First-principles data

Q: What does ωB97M-V/SMD//B3LYP-D4 give for OH⁻-mediated Ti–O bond scission in the TiO2 model cluster Ti(OH)3-OTi(OH)3 in water (explicit solvation by 2 extra waters, 1 molar etchant, hydrolytic mechanism) (remark: this method missed its lab check; the metal has fewer neighbors than in many solids, so may react far more easily than its film; the metal may hold too few waters; ωB97M-V's barriers on metals are below measured ones; forms with a further bridge, which can be much lower, were left out)?
A: The gas-phase electronic contribution to ΔG‡ at 25 °C is 76.8 kJ mol⁻¹, the solvation part of ΔG_act (continuum model, T = 25 °C) is -32.1 kJ mol⁻¹, the ZPE correction to the activation free energy at 25 °C is -7.7 kJ mol⁻¹, the thermal enthalpy term ΔH‡_therm of the Gibbs energy of activation at 25 °C is 0.2 kJ mol⁻¹ and the entropy correction (-TΔS) to the Gibbs activation energy at 25 °C is -0.1 kJ mol⁻¹.

Task: estimate the ωB97M-V/SMD//B3LYP-D4 result for the breaking of the Si-N bond of Si(SiH3)3-NHSiH3 by OH⁻ in water (silicon-rich nitride cluster model) (3 additional explicit H₂O, etchant at 1 mol L⁻¹, associative reaction path) (remark: this method missed its lab check; ωB97M-V's Si-N barriers are far below those from measured etch rates).
Answer: gas-phase electronic contribution to ΔG‡ at 25 °C -70.5 kJ mol⁻¹, solvation part of ΔG_act (continuum model, T = 25 °C) 60.5 kJ mol⁻¹, ZPE correction to the activation free energy at 25 °C 7.3 kJ mol⁻¹, thermal enthalpy term ΔH‡_therm of the Gibbs energy of activation at 25 °C -5.1 kJ mol⁻¹ and entropy correction (-TΔS) to the Gibbs activation energy at 25 °C 67.8 kJ mol⁻¹

Q: What does ωB97M-V/SMD//B3LYP-D4 give for the aqueous cleavage of the Si-Ge bond of SiH-Ge at a corner of a ten-atom cage cut from silicon and capped with H, as on a (111) face, with Si elsewhere (a cluster model of SiGe) by water (associative pathway in pure water, 3 extra explicit H2O) (remark: this method missed its lab check; rough, as its top isn't a saddle; ωB97M-V's barriers for Ge and SiGe are far above those from measured etch rates)?
A: The gas-phase electronic contribution to ΔG‡ at 25 °C is 203.1 kJ mol⁻¹, the solvation part of ΔG_act (continuum model, T = 25 °C) is -124.4 kJ mol⁻¹, the ZPE correction to the activation free energy at 25 °C is -2.8 kJ mol⁻¹, the thermal enthalpy term ΔH‡_therm of the Gibbs energy of activation at 25 °C is 2.8 kJ mol⁻¹ and the entropy correction (-TΔS) to the Gibbs activation energy at 25 °C is 37.1 kJ mol⁻¹.

Task: estimate the ωB97M-V/SMD//B3LYP-D4 result for the aqueous-phase hydrolysis of the In-P linkage by water in the In(OH)2(H2O)-PH2 cluster representing InP (extra explicit H2O: 6, medium: pure water, reaction: hydrolysis) (remark: this method missed its lab check; the metal has fewer neighbors than in many solids, so may react far more easily than its film; the metal may hold too few waters; ωB97M-V's barriers on metals are below measured ones).
Answer: gas-phase electronic contribution to ΔG‡ at 25 °C 152.8 kJ mol⁻¹, solvation part of ΔG_act (continuum model, T = 25 °C) -33.2 kJ mol⁻¹, ZPE correction to the activation free energy at 25 °C -19.9 kJ mol⁻¹, thermal enthalpy term ΔH‡_therm of the Gibbs energy of activation at 25 °C 1.2 kJ mol⁻¹ and entropy correction (-TΔS) to the Gibbs activation energy at 25 °C -4.6 kJ mol⁻¹

Q: What does ωB97M-V/SMD//B3LYP-D4 give for Si–Si bond scission by aqueous OH⁻ in SiF3-Si(SiH3)(GeH3)2 (SiGe cluster model) (3 additional explicit H₂O, etchant at 1 mol L⁻¹, associative reaction path) (remark: this method missed its lab check)?
A: The gas-phase electronic contribution to ΔG‡ at 25 °C is 11.7 kJ mol⁻¹, the solvation part of ΔG_act (continuum model, T = 25 °C) is 50.7 kJ mol⁻¹, the ZPE correction to the activation free energy at 25 °C is -14.1 kJ mol⁻¹, the thermal enthalpy term ΔH‡_therm of the Gibbs energy of activation at 25 °C is -2.6 kJ mol⁻¹ and the entropy correction (-TΔS) to the Gibbs activation energy at 25 °C is 3.6 kJ mol⁻¹.

Q: What does ωB97M-V/SMD//B3LYP-D4 give for the aqueous cleavage of the Ge-O bond of Ge(GeH3)2(OH)-OGeH3 (a cluster model of germanium's native oxide) by OH⁻ (3 further explicit waters, etchant at 1 mol/L, associative path) (remark: this method missed its lab check)?
A: The gas-phase electronic contribution to ΔG‡ at 25 °C is -93.7 kJ mol⁻¹, the solvation part of ΔG_act (continuum model, T = 25 °C) is 66.9 kJ mol⁻¹, the ZPE correction to the activation free energy at 25 °C is 5.7 kJ mol⁻¹, the thermal enthalpy term ΔH‡_therm of the Gibbs energy of activation at 25 °C is -3.7 kJ mol⁻¹ and the entropy correction (-TΔS) to the Gibbs activation energy at 25 °C is 64.3 kJ mol⁻¹.

Task: estimate the ωB97M-V/SMD//B3LYP-D4 result for the cleavage of the Si-O bond of SiH2(SiH3)-OH, a cluster model of silicon, by H₂O in aqueous solution (associative pathway in pure water, 3 extra explicit H2O) (remark: this method missed its lab check).
Answer: gas-phase electronic contribution to ΔG‡ at 25 °C 67.5 kJ mol⁻¹, solvation part of ΔG_act (continuum model, T = 25 °C) -22.4 kJ mol⁻¹, ZPE correction to the activation free energy at 25 °C 5.4 kJ mol⁻¹, thermal enthalpy term ΔH‡_therm of the Gibbs energy of activation at 25 °C -3.3 kJ mol⁻¹ and entropy correction (-TΔS) to the Gibbs activation energy at 25 °C 48.5 kJ mol⁻¹

Task: estimate the ωB97M-V/SMD//B3LYP-D4 result for the aqueous cleavage of the Si-Sb bond of SiH2(OH)-SbH2 (a cluster model of antimony-doped silicon) by F⁻ with NH4⁺ (3 further explicit waters, etchant at 1 mol/L, its parts already together, associative path) (remark: this method missed its lab check; the vibrations don't confirm a saddle).
Answer: gas-phase electronic contribution to ΔG‡ at 25 °C -36.4 kJ mol⁻¹, solvation part of ΔG_act (continuum model, T = 25 °C) 16.9 kJ mol⁻¹, ZPE correction to the activation free energy at 25 °C 7.3 kJ mol⁻¹, thermal enthalpy term ΔH‡_therm of the Gibbs energy of activation at 25 °C 0.0 kJ mol⁻¹ and entropy correction (-TΔS) to the Gibbs activation energy at 25 °C 52.5 kJ mol⁻¹

Q: What does ωB97M-V/SMD//B3LYP-D4 give for the aqueous cleavage of the Si-Si bond of Si(SiH3)F2-SiH3 (a cluster model of silicon) by water (1 further explicit water, in pure water, direct path with no adduct) (remark: this method missed its lab check)?
A: The gas-phase electronic contribution to ΔG‡ at 25 °C is 181.9 kJ mol⁻¹, the solvation part of ΔG_act (continuum model, T = 25 °C) is -114.6 kJ mol⁻¹, the ZPE correction to the activation free energy at 25 °C is 2.4 kJ mol⁻¹, the thermal enthalpy term ΔH‡_therm of the Gibbs energy of activation at 25 °C is -3.0 kJ mol⁻¹ and the entropy correction (-TΔS) to the Gibbs activation energy at 25 °C is 40.3 kJ mol⁻¹.

Task: estimate the ωB97M-V/SMD//B3LYP-D4 result for the aqueous cleavage of the Sc-O bond of ScF2(H2O)-OSc(OH)2(H2O) (a cluster model of Sc2O3) by OH⁻ (3 further explicit waters, etchant at 1 mol/L, hydrolysis) (remark: this method missed its lab check; the metal has fewer neighbors than in many solids, so may react far more easily than its film; the metal may hold too few waters; ωB97M-V's barriers on metals are below measured ones; forms with a further bridge, which can be much lower, were left out).
Answer: gas-phase electronic contribution to ΔG‡ at 25 °C 70.5 kJ mol⁻¹, solvation part of ΔG_act (continuum model, T = 25 °C) -13.2 kJ mol⁻¹, ZPE correction to the activation free energy at 25 °C -16.3 kJ mol⁻¹, thermal enthalpy term ΔH‡_therm of the Gibbs energy of activation at 25 °C 1.7 kJ mol⁻¹ and entropy correction (-TΔS) to the Gibbs activation energy at 25 °C -4.2 kJ mol⁻¹

Task: estimate the ωB97M-V/SMD//B3LYP-D4 result for the Zn(OH)(H2O)2-OZn(OH)(H2O)2 + HF2⁻ reaction in water (Zn-O cleavage, cluster model of In, Ga, Zn or Sn oxide, e.g. IGZO, ITO) (explicit solvation by 3 further H2O, 1 mol dm⁻³ etchant, mechanism in which the metal first coordinates the new ligand) (remark: this method missed its lab check; the metal has fewer neighbors than in many solids, so may react far more easily than its film; the metal may hold too few waters; ωB97M-V's barriers on metals are below measured ones; forms with a further bridge, which can be much lower, were left out).
Answer: gas-phase electronic contribution to ΔG‡ at 25 °C 137.2 kJ mol⁻¹, solvation part of ΔG_act (continuum model, T = 25 °C) -98.1 kJ mol⁻¹, ZPE correction to the activation free energy at 25 °C -2.0 kJ mol⁻¹, thermal enthalpy term ΔH‡_therm of the Gibbs energy of activation at 25 °C -1.8 kJ mol⁻¹ and entropy correction (-TΔS) to the Gibbs activation energy at 25 °C 5.0 kJ mol⁻¹

Task: estimate the ωB97M-V/SMD//B3LYP-D4 result for the aqueous cleavage of the Si-O bond of Si(OSiH3)3-OH (a cluster model of SiO2) by OH⁻ with N(CH3)4⁺ (microsolvated by 3 additional H2O, c(preassociated etchant) = 1 mol/L, associative path) (remark: this method missed its lab check).
Answer: gas-phase electronic contribution to ΔG‡ at 25 °C 80.2 kJ mol⁻¹, solvation part of ΔG_act (continuum model, T = 25 °C) -28.9 kJ mol⁻¹, ZPE correction to the activation free energy at 25 °C 2.0 kJ mol⁻¹, thermal enthalpy term ΔH‡_therm of the Gibbs energy of activation at 25 °C -6.7 kJ mol⁻¹ and entropy correction (-TΔS) to the Gibbs activation energy at 25 °C 18.0 kJ mol⁻¹

Task: estimate the ωB97M-V/SMD//B3LYP-D4 result for the aqueous cleavage of the Si-O bond of Si(CH2Cl)(CH3)2-OSiH3 (a cluster model of a silylated oxide or low-k film) by H3PO4 (3 additional explicit water molecules, 1 M etchant, direct pathway without adduct formation) (remark: this method missed its lab check).
Answer: gas-phase electronic contribution to ΔG‡ at 25 °C -43.6 kJ mol⁻¹, solvation part of ΔG_act (continuum model, T = 25 °C) 83.2 kJ mol⁻¹, ZPE correction to the activation free energy at 25 °C 3.0 kJ mol⁻¹, thermal enthalpy term ΔH‡_therm of the Gibbs energy of activation at 25 °C -2.3 kJ mol⁻¹ and entropy correction (-TΔS) to the Gibbs activation energy at 25 °C 62.8 kJ mol⁻¹

Q: What does ωB97M-V/SMD//B3LYP-D4 give for Hf–N bond breaking by HF2⁻(aq) in the HfF3-NHHf(OH)3 cluster model of an oxidized Hf nitride surface (explicit solvation by 3 further H2O, 1 mol dm⁻³ etchant, mechanism in which the metal first coordinates the new ligand) (remark: this method missed its lab check; the metal has fewer neighbors than in many solids, so may react far more easily than its film; the metal may hold too few waters; ωB97M-V's barriers on metals are below measured ones; forms with a further bridge, which can be much lower, were left out)?
A: The gas-phase electronic contribution to ΔG‡ at 25 °C is 144.7 kJ mol⁻¹, the solvation part of ΔG_act (continuum model, T = 25 °C) is -73.6 kJ mol⁻¹, the ZPE correction to the activation free energy at 25 °C is -5.2 kJ mol⁻¹, the thermal enthalpy term ΔH‡_therm of the Gibbs energy of activation at 25 °C is 0.1 kJ mol⁻¹ and the entropy correction (-TΔS) to the Gibbs activation energy at 25 °C is 0.3 kJ mol⁻¹.

Q: What does ωB97M-V/SMD//B3LYP-D4 give for water-mediated scission of the Si-Si σ bond in SiH3-SiH3 in the aqueous phase (silicon cluster model) (associative pathway in pure water, 4 extra explicit H2O) (remark: this method missed its lab check)?
A: The gas-phase electronic contribution to ΔG‡ at 25 °C is 139.2 kJ mol⁻¹, the solvation part of ΔG_act (continuum model, T = 25 °C) is -59.0 kJ mol⁻¹, the ZPE correction to the activation free energy at 25 °C is 3.1 kJ mol⁻¹, the thermal enthalpy term ΔH‡_therm of the Gibbs energy of activation at 25 °C is -1.5 kJ mol⁻¹ and the entropy correction (-TΔS) to the Gibbs activation energy at 25 °C is 45.2 kJ mol⁻¹.

Task: estimate the ωB97M-V/SMD//B3LYP-D4 result for the aqueous cleavage of the Hf-O bond of Hf(OH)3-OTi(OH)3 (a cluster model of doped or mixed HfO2) by acid hydrolysis with H3O⁺ (explicit solvation by 3 extra waters, 1 molar etchant, hydrolytic mechanism) (remark: this method missed its lab check; the metal has fewer neighbors than in many solids, so may react far more easily than its film; the metal may hold too few waters; ωB97M-V's barriers on metals are below measured ones; forms with a further bridge, which can be much lower, were left out).
Answer: gas-phase electronic contribution to ΔG‡ at 25 °C 105.6 kJ mol⁻¹, solvation part of ΔG_act (continuum model, T = 25 °C) -53.3 kJ mol⁻¹, ZPE correction to the activation free energy at 25 °C 2.5 kJ mol⁻¹, thermal enthalpy term ΔH‡_therm of the Gibbs energy of activation at 25 °C -4.4 kJ mol⁻¹ and entropy correction (-TΔS) to the Gibbs activation energy at 25 °C 11.1 kJ mol⁻¹

Q: What does ωB97M-V/SMD//B3LYP-D4 give for the aqueous cleavage of the Sn-O bond of Sn(OH)3-OGa(OH)2(H2O) (a cluster model of an oxide of In, Ga, Zn or Sn, such as IGZO or ITO) by HCl (3 further explicit waters, etchant at 1 mol/L, its parts already together, a path on which the metal first binds the new group) (remark: this method missed its lab check; the metal has fewer neighbors than in many solids, so may react far more easily than its film; the metal may hold too few waters; ωB97M-V's barriers on metals are below measured ones; forms with a further bridge, which can be much lower, were left out)?
A: The gas-phase electronic contribution to ΔG‡ at 25 °C is 40.2 kJ mol⁻¹, the solvation part of ΔG_act (continuum model, T = 25 °C) is 10.8 kJ mol⁻¹, the ZPE correction to the activation free energy at 25 °C is 0.3 kJ mol⁻¹, the thermal enthalpy term ΔH‡_therm of the Gibbs energy of activation at 25 °C is -2.4 kJ mol⁻¹ and the entropy correction (-TΔS) to the Gibbs activation energy at 25 °C is 4.3 kJ mol⁻¹.

Task: estimate the ωB97M-V/SMD//B3LYP-D4 result for the oxidation of the Ge–Si bond in GeH2(OH)-SiH3 (a cluster model of SiGe) by aqueous H2O2 in the presence of NH3 (3 extra waters included explicitly, relative to the preassociated etchant at 1 M, multistep oxidation path) (remark: this method missed its lab check; ωB97M-V's barriers for Ge and SiGe are far above those from measured etch rates).
Answer: gas-phase electronic contribution to ΔG‡ at 25 °C 27.3 kJ mol⁻¹, solvation part of ΔG_act (continuum model, T = 25 °C) -20.2 kJ mol⁻¹, ZPE correction to the activation free energy at 25 °C 7.2 kJ mol⁻¹, thermal enthalpy term ΔH‡_therm of the Gibbs energy of activation at 25 °C -1.5 kJ mol⁻¹ and entropy correction (-TΔS) to the Gibbs activation energy at 25 °C 57.4 kJ mol⁻¹

Q: What does ωB97M-V/SMD//B3LYP-D4 give for Si-Ge bond breaking by F⁻(aq) in SiGe modeled as a SiH2(GeH3)-GeH3 cluster (6 additional explicit H₂O, etchant at 1 mol L⁻¹, associative reaction path) (remark: this method missed its lab check; ωB97M-V's barriers for Ge and SiGe are far above those from measured etch rates)?
A: The gas-phase electronic contribution to ΔG‡ at 25 °C is -6.8 kJ mol⁻¹, the solvation part of ΔG_act (continuum model, T = 25 °C) is 45.1 kJ mol⁻¹, the ZPE correction to the activation free energy at 25 °C is -12.1 kJ mol⁻¹, the thermal enthalpy term ΔH‡_therm of the Gibbs energy of activation at 25 °C is 4.6 kJ mol⁻¹ and the entropy correction (-TΔS) to the Gibbs activation energy at 25 °C is 42.8 kJ mol⁻¹.

Task: estimate the ωB97M-V/SMD//B3LYP-D4 result for H3O⁺-mediated Al–N bond hydrolysis in Al(NH2)2(NH3)–NHAl(NH2)2(NH3) (AlN cluster model) in aqueous solution (explicit solvation by 3 extra waters, 1 molar etchant, hydrolytic mechanism) (remark: this method missed its lab check; the metal has fewer neighbors than in many solids, so may react far more easily than its film; the metal may hold too few waters; ωB97M-V's barriers on metals are below measured ones; forms with a further bridge, which can be much lower, were left out).
Answer: gas-phase electronic contribution to ΔG‡ at 25 °C 60.0 kJ mol⁻¹, solvation part of ΔG_act (continuum model, T = 25 °C) 0.8 kJ mol⁻¹, ZPE correction to the activation free energy at 25 °C -6.6 kJ mol⁻¹, thermal enthalpy term ΔH‡_therm of the Gibbs energy of activation at 25 °C -0.2 kJ mol⁻¹ and entropy correction (-TΔS) to the Gibbs activation energy at 25 °C -0.3 kJ mol⁻¹

Q: What does ωB97M-V/SMD//B3LYP-D4 give for the aqueous cleavage of the Si-Si bond of SiHF-Si on an edge of a ten-atom cage cut from silicon and capped with H, as on a (100) face (a cluster model of silicon) by acid hydrolysis with H3O⁺ (3 additional explicit H₂O, etchant at 1 mol L⁻¹, associative reaction path) (remark: this method missed its lab check; probably too high, as the hydronium must stay beside the bond)?
A: The gas-phase electronic contribution to ΔG‡ at 25 °C is 275.7 kJ mol⁻¹, the solvation part of ΔG_act (continuum model, T = 25 °C) is -202.3 kJ mol⁻¹, the ZPE correction to the activation free energy at 25 °C is 13.6 kJ mol⁻¹, the thermal enthalpy term ΔH‡_therm of the Gibbs energy of activation at 25 °C is -6.1 kJ mol⁻¹ and the entropy correction (-TΔS) to the Gibbs activation energy at 25 °C is 66.4 kJ mol⁻¹.

Task: estimate the ωB97M-V/SMD//B3LYP-D4 result for the aqueous cleavage of the Sn-O bond of Sn(CH3)(OH)2-OSn(OH)2CH3 (a cluster model of a tin-oxo resist) by oxalic acid (explicit solvation by 3 further H2O, 1 mol dm⁻³ etchant, mechanism in which the metal first coordinates the new ligand) (remark: this method missed its lab check; the metal has fewer neighbors than in many solids, so may react far more easily than its film; the metal may hold too few waters; ωB97M-V's barriers on metals are below measured ones; forms with a further bridge, which can be much lower, were left out).
Answer: gas-phase electronic contribution to ΔG‡ at 25 °C -23.3 kJ mol⁻¹, solvation part of ΔG_act (continuum model, T = 25 °C) 59.0 kJ mol⁻¹, ZPE correction to the activation free energy at 25 °C -2.7 kJ mol⁻¹, thermal enthalpy term ΔH‡_therm of the Gibbs energy of activation at 25 °C 0.4 kJ mol⁻¹ and entropy correction (-TΔS) to the Gibbs activation energy at 25 °C -1.9 kJ mol⁻¹

Q: What does ωB97M-V/SMD//B3LYP-D4 give for aqueous Zr-O scission with the HF/H3O⁺ pair as the etchant (Zr(OH)F2-OZr(OH)3 cluster for ZrO2) (reactants plus 3 explicit H2O, preformed etchant complex conc. 1 M, incoming group attaches to the metal first) (remark: this method missed its lab check; the metal has fewer neighbors than in many solids, so may react far more easily than its film; the metal may hold too few waters; ωB97M-V's barriers on metals are below measured ones; forms with a further bridge, which can be much lower, were left out)?
A: The gas-phase electronic contribution to ΔG‡ at 25 °C is 142.0 kJ mol⁻¹, the solvation part of ΔG_act (continuum model, T = 25 °C) is -90.6 kJ mol⁻¹, the ZPE correction to the activation free energy at 25 °C is -0.8 kJ mol⁻¹, the thermal enthalpy term ΔH‡_therm of the Gibbs energy of activation at 25 °C is -2.1 kJ mol⁻¹ and the entropy correction (-TΔS) to the Gibbs activation energy at 25 °C is 6.4 kJ mol⁻¹.

Task: estimate the ωB97M-V/SMD//B3LYP-D4 result for Si-H bond oxidation by H2O2 in aqueous solution (Si cluster model SiH(SiH3)2-H) (6 additional explicit water molecules, 1 M etchant, stepwise oxidation) (remark: this method missed its lab check).
Answer: gas-phase electronic contribution to ΔG‡ at 25 °C 87.0 kJ mol⁻¹, solvation part of ΔG_act (continuum model, T = 25 °C) 7.9 kJ mol⁻¹, ZPE correction to the activation free energy at 25 °C -0.9 kJ mol⁻¹, thermal enthalpy term ΔH‡_therm of the Gibbs energy of activation at 25 °C -0.2 kJ mol⁻¹ and entropy correction (-TΔS) to the Gibbs activation energy at 25 °C 51.7 kJ mol⁻¹

Q: What does ωB97M-V/SMD//B3LYP-D4 give for Si–Si bond scission by HF2⁻ in water for the silicon model cluster Si(SiH3)F2–SiH3 (no extra explicit H2O, [etchant] = 1 M, associative mechanism) (remark: this method missed its lab check; with so few waters the barrier may be far off)?
A: The gas-phase electronic contribution to ΔG‡ at 25 °C is 57.8 kJ mol⁻¹, the solvation part of ΔG_act (continuum model, T = 25 °C) is 5.4 kJ mol⁻¹, the ZPE correction to the activation free energy at 25 °C is -3.9 kJ mol⁻¹, the thermal enthalpy term ΔH‡_therm of the Gibbs energy of activation at 25 °C is -1.1 kJ mol⁻¹ and the entropy correction (-TΔS) to the Gibbs activation energy at 25 °C is 2.8 kJ mol⁻¹.

Task: estimate the ωB97M-V/SMD//B3LYP-D4 result for SiH(SiH3)(OH)-SiH3 + OH⁻ + N(CH3)4⁺ (aqueous Si–Si cleavage, Si cluster model) (microsolvated by 3 additional H2O, c(preassociated etchant) = 1 mol/L, associative path) (remark: this method missed its lab check).
Answer: gas-phase electronic contribution to ΔG‡ at 25 °C 55.3 kJ mol⁻¹, solvation part of ΔG_act (continuum model, T = 25 °C) 4.8 kJ mol⁻¹, ZPE correction to the activation free energy at 25 °C -10.2 kJ mol⁻¹, thermal enthalpy term ΔH‡_therm of the Gibbs energy of activation at 25 °C -2.9 kJ mol⁻¹ and entropy correction (-TΔS) to the Gibbs activation energy at 25 °C 5.9 kJ mol⁻¹

Task: estimate the ωB97M-V/SMD//B3LYP-D4 result for the rupture of the Si–N linkage upon H2F3⁻ attack on Si(NH2)2(OH)–N(SiH3)2 (a molecular model of silicon nitride) in aqueous media (3 additional explicit H₂O, etchant at 1 mol L⁻¹, associative reaction path) (remark: this method missed its lab check; probably overstates the barrier, as another protonated group would leave first; ωB97M-V's Si-N barriers are far below those from measured etch rates).
Answer: gas-phase electronic contribution to ΔG‡ at 25 °C 158.7 kJ mol⁻¹, solvation part of ΔG_act (continuum model, T = 25 °C) -78.9 kJ mol⁻¹, ZPE correction to the activation free energy at 25 °C -2.5 kJ mol⁻¹, thermal enthalpy term ΔH‡_therm of the Gibbs energy of activation at 25 °C -1.9 kJ mol⁻¹ and entropy correction (-TΔS) to the Gibbs activation energy at 25 °C 4.7 kJ mol⁻¹

Task: estimate the ωB97M-V/SMD//B3LYP-D4 result for the aqueous cleavage of the Si-Si bond of SiHF2-SiH3 (a cluster model of silicon) by OH⁻ with N(CH3)4⁺ (3 further explicit waters, etchant at 1 mol/L, its parts already together, associative path) (remark: this method missed its lab check).
Answer: gas-phase electronic contribution to ΔG‡ at 25 °C 39.8 kJ mol⁻¹, solvation part of ΔG_act (continuum model, T = 25 °C) 25.2 kJ mol⁻¹, ZPE correction to the activation free energy at 25 °C -9.1 kJ mol⁻¹, thermal enthalpy term ΔH‡_therm of the Gibbs energy of activation at 25 °C 2.0 kJ mol⁻¹ and entropy correction (-TΔS) to the Gibbs activation energy at 25 °C -6.5 kJ mol⁻¹

Task: estimate the ωB97M-V/SMD//B3LYP-D4 result for the aqueous cleavage of the Si-O bond of Si(OH)2F-OSi(OH)3 (a cluster model of SiO2) by HF (6 further explicit waters, etchant at 1 mol/L, associative path) (remark: this method missed its lab check).
Answer: gas-phase electronic contribution to ΔG‡ at 25 °C -37.4 kJ mol⁻¹, solvation part of ΔG_act (continuum model, T = 25 °C) -12.0 kJ mol⁻¹, ZPE correction to the activation free energy at 25 °C 17.4 kJ mol⁻¹, thermal enthalpy term ΔH‡_therm of the Gibbs energy of activation at 25 °C -6.6 kJ mol⁻¹ and entropy correction (-TΔS) to the Gibbs activation energy at 25 °C 69.5 kJ mol⁻¹

Q: What does ωB97M-V/SMD//B3LYP-D4 give for OH⁻-mediated Sn–O bond scission in the SnO2 model cluster Sn(OH)3-OSn(OH)3 in water (explicit solvation by 3 extra waters, 1 molar etchant, hydrolytic mechanism) (remark: this method missed its lab check; the metal has fewer neighbors than in many solids, so may react far more easily than its film; the metal may hold too few waters; ωB97M-V's barriers on metals are below measured ones; forms with a further bridge, which can be much lower, were left out)?
A: The gas-phase electronic contribution to ΔG‡ at 25 °C is 32.9 kJ mol⁻¹, the solvation part of ΔG_act (continuum model, T = 25 °C) is 7.4 kJ mol⁻¹, the ZPE correction to the activation free energy at 25 °C is 2.0 kJ mol⁻¹, the thermal enthalpy term ΔH‡_therm of the Gibbs energy of activation at 25 °C is -2.8 kJ mol⁻¹ and the entropy correction (-TΔS) to the Gibbs activation energy at 25 °C is 5.6 kJ mol⁻¹.

Q: What does ωB97M-V/SMD//B3LYP-D4 give for OH⁻-mediated Si–O bond scission in the SiO2 model cluster SiF3-OSiH3 in water (2 additional explicit H₂O, etchant at 1 mol L⁻¹, associative reaction path) (remark: this method missed its lab check)?
A: The gas-phase electronic contribution to ΔG‡ at 25 °C is 116.7 kJ mol⁻¹, the solvation part of ΔG_act (continuum model, T = 25 °C) is -42.6 kJ mol⁻¹, the ZPE correction to the activation free energy at 25 °C is -11.0 kJ mol⁻¹, the thermal enthalpy term ΔH‡_therm of the Gibbs energy of activation at 25 °C is -6.6 kJ mol⁻¹ and the entropy correction (-TΔS) to the Gibbs activation energy at 25 °C is 15.7 kJ mol⁻¹.

Q: What does ωB97M-V/SMD//B3LYP-D4 give for the aqueous-phase reaction of HF plus HCl with the low-k SiCOH model cluster Si(OSiH3)(CH3)2–OSiH3 that breaks the Si–O bond (microsolvated by 3 additional H2O, c(preassociated etchant) = 1 mol/L, associative path) (remark: this method missed its lab check)?
A: The gas-phase electronic contribution to ΔG‡ at 25 °C is -0.1 kJ mol⁻¹, the solvation part of ΔG_act (continuum model, T = 25 °C) is 14.6 kJ mol⁻¹, the ZPE correction to the activation free energy at 25 °C is 5.7 kJ mol⁻¹, the thermal enthalpy term ΔH‡_therm of the Gibbs energy of activation at 25 °C is 0.4 kJ mol⁻¹ and the entropy correction (-TΔS) to the Gibbs activation energy at 25 °C is 55.9 kJ mol⁻¹.